Calculated properties

| Crystal | Symmetry | Case | Method | Remark | ³¹P Fermi contact hyperfine constant [MHz] | b(³¹P) (A∥ = a + 2b) [MHz] |
|---|---|---|---|---|---|---|
| zinc-blende GaP | F-43m | interstitial P, charge 0, spin 1/2, about Cs symmetry, nucleus: P with 1 P at 2.10 Å and 1 Ga at 2.24 Å, part of the defect and with the most spin | DD-PBE0 on HSE06 geometries | the isotropic part lacks core polarization | 45.1 | 185 |